First-principles data

- ScVNi2Sn2 (Pmn21): r2SCAN electron effective mass 1.40 m0